Computed values

Task: estimate the r²SCAN+rVV10 result for a shorted capacitor of monoclinic (P21/c) HfO2 (001) between Ta-ended TaN(111) electrodes (8 cation planes thick, clamped to the polar phase's lattice, twofold axis a along the polar phase's long axis, rock-salt TaN strained to fit the film, abrupt single-domain model) (remark: the same calculation in HSE06 missed its lab check).
Answer: electron barrier (mean of both interfaces) 0.68 eV and hole barrier (mean of both interfaces) 3.94 eV

Q: What does RPBE on r²SCAN+rVV10 geometries give for a tetragonal P4mm PbZr0.5Ti0.5O3(001) ferroelectric capacitor with Au(001) electrodes under short-circuit boundary conditions (17 cation planes thick, ending in PbO, ordered alloy, fcc Au strained to fit the film, abrupt single-domain model) (remark: the same calculation in HSE06 missed its lab check)?
A: The electron barrier (interface that the polarization points away from) is 1.99 eV, the electron barrier (interface that the polarization points toward) is 0.86 eV, the hole barrier (interface that the polarization points away from) is 0.52 eV and the hole barrier (interface that the polarization points toward) is 1.65 eV.

Q: What does PBEsol on r²SCAN+rVV10 geometries give for a slab of Pca2_1 Hf0.5Zr0.5O2(111) in contact on both sides with the (111) surface of short-circuited rhodium electrodes (10 cation layers thick, ordered alloy, fcc Rh strained to match the film, abrupt interfaces, single domain, polarization relative to cubic fluorite) (remark: the same calculation in HSE06 missed its lab check)?
A: The electron barrier (interface that the polarization points away from) is 1.80 eV, the electron barrier (interface that the polarization points toward) is 1.89 eV, the hole barrier (interface that the polarization points away from) is 2.22 eV and the hole barrier (interface that the polarization points toward) is 2.13 eV.

Task: estimate the r²SCAN+rVV10 result for a shorted capacitor of wurtzite Zn0.67Mg0.33O (0001) between Al-ended IrAl(001) electrodes (8 cation planes thick, ordered alloy with zigzag chains of the rarer cation, CsCl-type IrAl strained to fit the film, single domain) (remark: the same calculation in HSE06 missed its lab check; the electrode is strained by up to 6.2%; an interface reacted; a band edge is near the Fermi level in r2SCAN+rVV10, so carriers may spill into the film).
Answer: electron barrier (interface that the polarization points away from) -0.83 eV, electron barrier (interface that the polarization points toward) -0.17 eV, hole barrier (interface that the polarization points away from) 2.96 eV and hole barrier (interface that the polarization points toward) 2.29 eV

Task: estimate the TASK on r²SCAN+rVV10 geometries result for (0001)-oriented wurtzite AlN between shorted (111)-oriented platinum electrodes (8 cation planes thick, fcc Pt strained to fit the film, single domain, with 1/3 F added for each outermost cation at its top interface, polarized away from the top interface) (remark: the same calculation in HSE06 missed its lab check; an interface reacted).
Answer: electron barrier (interface that the polarization points away from) 3.93 eV, electron barrier (interface that the polarization points toward) 4.45 eV, hole barrier (interface that the polarization points away from) 2.09 eV and hole barrier (interface that the polarization points toward) 1.58 eV

Q: What does LDA on r²SCAN+rVV10 geometries give for a shorted capacitor of polar (Pca21) HfO2 (001) between Cr(110) electrodes (8 cation planes thick, bcc Cr strained to fit the film, abrupt single-domain model, polarization counted from cubic fluorite) (remark: the same calculation in HSE06 missed its lab check; the electrode is strained by up to 5.4%; sensitive to spin)?
A: The electron barrier (interface that the polarization points away from) is 1.33 eV, the electron barrier (interface that the polarization points toward) is 1.49 eV, the hole barrier (interface that the polarization points away from) is 2.97 eV and the hole barrier (interface that the polarization points toward) is 2.81 eV.

Q: What does HSE06 band edges on the r²SCAN+rVV10 line-up give for a RhAl(001)/PbZr0.5Ti0.5O3(001)/RhAl(001) capacitor (P4mm film, Rh-terminated electrodes) under short-circuit boundary conditions (16 cation planes thick, ending in (Zr,Ti)O2 below and PbO above, ordered alloy, CsCl-type RhAl strained to fit the film, abrupt single-domain model, polarized away from the top interface) (remark: this method missed its lab check; the electrode is strained by up to 5.2%; a band edge is near the Fermi level in r2SCAN+rVV10, so carriers may spill into the film)?
A: The electron barrier (interface that the polarization points away from) is 1.84 eV, the electron barrier (interface that the polarization points toward) is 0.26 eV, the hole barrier (interface that the polarization points away from) is 1.72 eV and the hole barrier (interface that the polarization points toward) is 3.30 eV.

Q: What does PBEsol with a finer k-mesh on r²SCAN+rVV10 geometries give for a shorted capacitor of polar (Pca21) Hf0.5Zr0.5O2 (111) between Pt(111) electrodes (6 cation planes thick, ordered alloy, fcc Pt strained to fit the film, abrupt single-domain model, polarization counted from cubic fluorite, with Nb in place of all the outermost cations and 1/2 O added for each outermost cation at its top interface, polarized toward the top interface) (remark: the same calculation in HSE06 missed its lab check; an electrode reconstructed; rough, as the potential in the film isn't linear; the film became distorted at an interface)?
A: The electron barrier (interface that the polarization points away from) is 2.19 eV, the electron barrier (interface that the polarization points toward) is 1.72 eV, the hole barrier (interface that the polarization points away from) is 1.88 eV and the hole barrier (interface that the polarization points toward) is 2.35 eV.

Q: What does PBEsol on r²SCAN+rVV10 geometries give for a zero-bias (short-circuit) capacitor with Rh(110) contacts on both faces of a P42/nmc ZrO2(100) layer (8-cation-layer film on the polar-phase lattice, indexed pseudocubically, 4-fold axis in the plane parallel to the polar phase's long axis, fcc Rh coherently strained to the film, sharp interfaces, monodomain) (remark: the same calculation in HSE06 missed its lab check)?
A: The electron barrier (mean of both interfaces) is 1.50 eV and the hole barrier (mean of both interfaces) is 2.52 eV.

Q: What does RPBE on r²SCAN+rVV10 geometries give for a shorted capacitor of wurtzite Ga0.67Sc0.33N (0001) between W(110) electrodes (8 cation planes thick, ordered alloy with zigzag chains of the rarer cation, bcc W strained to fit the film, single domain) (remark: the same calculation in HSE06 missed its lab check; an interface reacted)?
A: The electron barrier (interface that the polarization points away from) is 0.99 eV, the electron barrier (interface that the polarization points toward) is 1.63 eV, the hole barrier (interface that the polarization points away from) is 2.18 eV and the hole barrier (interface that the polarization points toward) is 1.54 eV.

Task: estimate the TASK on r²SCAN+rVV10 geometries result for a shorted capacitor of tetragonal (P4mm) BaTiO3 (001) on SrO-ended SrRuO3(001) and under Ag(001) (17 cation planes thick, ending in TiO2, cubic perovskite SrRuO3 and fcc Ag strained to fit the film, abrupt single-domain model, polarized away from the top interface, reached by spontaneous reversal from the opposite polarity) (remark: the same calculation in HSE06 missed its lab check; sensitive to spin; carriers spilled into the film in r2SCAN+rVV10, so barriers and fields reflect a pinned band edge, not the interface).
Answer: electron barrier (interface that the polarization points away from) 0.01 eV, electron barrier (interface that the polarization points toward) 0.23 eV, hole barrier (interface that the polarization points away from) 2.62 eV and hole barrier (interface that the polarization points toward) 2.39 eV

Task: estimate the spin-polarized r²SCAN+rVV10 on geometries relaxed without spin result for an IrAl(001)/KNbO3(001)/IrAl(001) capacitor (P4mm film, Ir-terminated electrodes) under short-circuit boundary conditions (16 cation planes thick, NbO2 bottom and KO top terminations, IrAl electrodes in the CsCl structure coherently strained to the film, atomically sharp monodomain model, upward polarization (toward the top interface)) (remark: the same calculation in HSE06 missed its lab check; the electrode is strained by up to 6.1%; sensitive to the k-mesh; carriers spilled into the film in r2SCAN+rVV10, so barriers and fields reflect a pinned band edge, not the interface).
Answer: electron barrier (interface that the polarization points away from) 0.14 eV, electron barrier (interface that the polarization points toward) -0.33 eV, hole barrier (interface that the polarization points away from) 1.83 eV and hole barrier (interface that the polarization points toward) 2.31 eV

Q: What does PBEsol with a finer k-mesh on r²SCAN+rVV10 geometries give for a shorted metal-ferroelectric-metal structure of Pca2_1 ZrO2(001) with Mo(110) as top and bottom electrodes (8 cation planes thick, bcc Mo strained to fit the film, abrupt single-domain model, polarization counted from cubic fluorite, with 1/2 H added for each outermost cation at its top interface, polarized toward the top interface) (remark: the same calculation in HSE06 missed its lab check)?
A: The electron barrier (interface that the polarization points away from) is 1.18 eV, the electron barrier (interface that the polarization points toward) is 1.11 eV, the hole barrier (interface that the polarization points away from) is 2.67 eV and the hole barrier (interface that the polarization points toward) is 2.74 eV.

Task: estimate the RPBE on r²SCAN+rVV10 geometries result for a zero-bias junction of FE Hf0.5Zr0.5O2(001) (Pca2_1) with Ta-terminated TaN(111) on both sides (cation-ordered alloy, 8 cation planes thick, rocksalt TaN coherently strained to the film, sharp interfaces, no domain walls, P with respect to cubic fluorite, hydrogen excess of 1/2 per outermost cation at the upper interface, P toward that interface) (remark: the same calculation in HSE06 missed its lab check; an electrode reconstructed).
Answer: electron barrier (interface that the polarization points away from) 0.89 eV, electron barrier (interface that the polarization points toward) 0.87 eV, hole barrier (interface that the polarization points away from) 3.29 eV and hole barrier (interface that the polarization points toward) 3.31 eV

Task: estimate the r²SCAN+rVV10 result for a zero-bias junction of FE Hf0.5Zr0.5O2(001) (Pca2_1) with Ti-terminated TiN(111) on both sides (8 cation planes thick, ordered alloy, rock-salt TiN strained to the film, abrupt single-domain model, polarization relative to cubic fluorite, Ru in place of the metal of the electrode's first plane at the top interface, polarized toward the top interface) (remark: the same calculation in HSE06 missed its lab check).
Answer: electron barrier (interface that the polarization points away from) 1.15 eV, electron barrier (interface that the polarization points toward) 2.68 eV, hole barrier (interface that the polarization points away from) 3.52 eV and hole barrier (interface that the polarization points toward) 1.99 eV

Task: estimate the PBEsol with a finer k-mesh on r²SCAN+rVV10 geometries result for a shorted metal-ferroelectric-metal structure of Pca2_1 ZrO2(001) with W(110) as top and bottom electrodes (8 cation planes thick, bcc W strained to fit the film, abrupt single-domain model, polarization counted from cubic fluorite, with 1/2 O added for each outermost cation at its top interface, polarized away from the top interface) (remark: the same calculation in HSE06 missed its lab check).
Answer: electron barrier (interface that the polarization points away from) 1.26 eV, electron barrier (interface that the polarization points toward) 1.64 eV, hole barrier (interface that the polarization points away from) 2.58 eV and hole barrier (interface that the polarization points toward) 2.20 eV

Q: What does PBEsol in Quantum ESPRESSO on r²SCAN+rVV10 geometries give for a shorted capacitor of tetragonal (P4mm) BaTiO3 (001) between Pt(001) electrodes (17 cation planes thick, ending in BaO, fcc Pt strained to fit the film, abrupt single-domain model) (remark: the same calculation in HSE06 missed its lab check)?
A: The electron barrier (interface that the polarization points away from) is 0.47 eV, the electron barrier (interface that the polarization points toward) is 0.89 eV, the hole barrier (interface that the polarization points away from) is 1.37 eV and the hole barrier (interface that the polarization points toward) is 0.94 eV.

Q: What does RPBE on r²SCAN+rVV10 geometries give for a shorted capacitor of tetragonal (P4mm) BaTiO3 (001) on SrO-ended SrRuO3(001) and under Pt(001) (17 cation planes thick, ending in TiO2, cubic perovskite SrRuO3 and fcc Pt strained to fit the film, abrupt single-domain model, polarized away from the top interface) (remark: the same calculation in HSE06 missed its lab check; sensitive to spin; a band edge is near the Fermi level in r2SCAN+rVV10, so carriers may spill into the film)?
A: The electron barrier (interface that the polarization points away from) is 0.29 eV, the electron barrier (interface that the polarization points toward) is 0.04 eV, the hole barrier (interface that the polarization points away from) is 1.61 eV and the hole barrier (interface that the polarization points toward) is 1.86 eV.

Task: estimate the RPBE on r²SCAN+rVV10 geometries result for a tetragonal P4mm PbTiO3(001) ferroelectric capacitor with Cu(001) electrodes under short-circuit boundary conditions (17-cation-plane film with TiO2 termination, fcc Cu electrodes coherently strained to the film, sharp interfaces, single domain) (remark: the same calculation in HSE06 missed its lab check; the electrode is strained by up to 8.7%; carriers spilled into the film in r2SCAN+rVV10, so barriers and fields reflect a pinned band edge, not the interface).
Answer: electron barrier (interface that the polarization points away from) 0.46 eV, electron barrier (interface that the polarization points toward) -0.46 eV, hole barrier (interface that the polarization points away from) 1.24 eV and hole barrier (interface that the polarization points toward) 2.16 eV

Task: estimate the PBEsol with a finer k-mesh on r²SCAN+rVV10 geometries result for (0001)-oriented wurtzite Al0.67Sc0.33N between shorted (110)-oriented molybdenum electrodes (8 cation planes thick, ordered alloy with zigzag chains of the rarer cation, bcc Mo strained to fit the film, abrupt single-domain model, with Al in place of all the outermost cations at its top interface, polarized toward the top interface) (remark: the same calculation in HSE06 missed its lab check).
Answer: electron barrier (interface that the polarization points away from) 0.71 eV, electron barrier (interface that the polarization points toward) 1.08 eV, hole barrier (interface that the polarization points away from) 2.08 eV and hole barrier (interface that the polarization points toward) 1.71 eV

Q: What does HSE06 band edges on the r²SCAN+rVV10 line-up give for a slab of Pca2_1 HfO2(111) in contact on both sides with the (111) surface of short-circuited vanadium electrodes (6-cation-layer film, bcc-V strained to the film lattice, abrupt monodomain model, polarization referenced to the cubic fluorite phase) (remark: this method missed its lab check; an electrode reconstructed)?
A: The electron barrier (interface that the polarization points away from) is 1.70 eV, the electron barrier (interface that the polarization points toward) is 1.88 eV, the hole barrier (interface that the polarization points away from) is 4.42 eV and the hole barrier (interface that the polarization points toward) is 4.24 eV.

Task: estimate the LDA on r²SCAN+rVV10 geometries result for ferroelectric orthorhombic (Pca2_1) Hf0.5Zr0.5O2(001) sandwiched between RuAl(110) electrodes under short-circuit conditions (film 8 cation planes thick, ordered alloy, RuAl (CsCl type) coherently strained to the film, abrupt single-domain model, polarization relative to cubic fluorite, top interface with 1/2 F added per outermost cation, polarized toward the top interface) (remark: the same calculation in HSE06 missed its lab check).
Answer: electron barrier (interface that the polarization points away from) 1.37 eV, electron barrier (interface that the polarization points toward) 1.83 eV, hole barrier (interface that the polarization points away from) 2.62 eV and hole barrier (interface that the polarization points toward) 2.15 eV

Task: estimate the spin-polarized r²SCAN+rVV10 on geometries relaxed without spin result for tetragonal (P4mm) PbTiO3(001) sandwiched between NbO2-terminated SrNbO3(001) electrodes under short-circuit conditions (17 cation planes thick, ending in PbO, cubic perovskite SrNbO3 strained to fit the film, started as one domain, polarity named as it started) (remark: the same calculation in HSE06 missed its lab check; the film split into two opposed domains, so its polarization and field are only means; the relaxation didn't fully converge; sensitive to the k-mesh; sensitive to spin; carriers spilled into the film in r2SCAN+rVV10, so barriers and fields reflect a pinned band edge, not the interface; rough, as the potential in the film isn't linear).
Answer: electron barrier (interface that the polarization points away from) -0.56 eV, electron barrier (interface that the polarization points toward) -0.68 eV, hole barrier (interface that the polarization points away from) 2.43 eV and hole barrier (interface that the polarization points toward) 2.55 eV

Task: estimate the LDA on r²SCAN+rVV10 geometries result for a shorted capacitor of polar (Pca21) HfO2 (111) between Ru(0001) electrodes (6 cation planes thick, hcp Ru strained to fit the film, abrupt single-domain model, polarization counted from cubic fluorite, with 1/2 H added for each outermost cation at its top interface, polarized toward the top interface) (remark: the same calculation in HSE06 missed its lab check).
Answer: electron barrier (interface that the polarization points away from) 1.74 eV, electron barrier (interface that the polarization points toward) 1.83 eV, hole barrier (interface that the polarization points away from) 2.56 eV and hole barrier (interface that the polarization points toward) 2.47 eV